Q: What does HSE give for Li3GeAs3Te7 (R3)?
A: The calculated smallest direct gap is 1.51 eV.

Q: What does r²SCAN give for Ba2Pd2Au (Cmce)?
A: The heat of formation is -0.66 eV per atom.

Task: estimate the r²SCAN result for ScNbN2 (P2_1/m) (no spin).
Answer: calculated density 6.30 g cm⁻³, cohesive energy per atom 6.75 eV per atom and Fermi-level density of states 0.321 per eV per atom

Task: estimate the GGA-PBEsol result for MgIn8Pb2 (I4/mmm).
Answer: heat of formation -0.01 eV per atom

Task: estimate the r²SCAN+U result for GaCrVO4Cl (C2/m).
Answer: cell volume per atom 12.9 Å³ per atom

Task: estimate the r²SCAN result for CsLaZnTe3 (Cmcm).
Answer: modulus of rigidity (G) 8 GPa and Young modulus 20 GPa

Task: estimate the r²SCAN result for Si2O3Br2 (R3).
Answer: heat of formation -2.24 eV per atom

Q: What does r²SCAN+rVV10 give for Li3YP2 (P-3m1)?
A: The cell volume per atom is 16.0 Å³ per atom.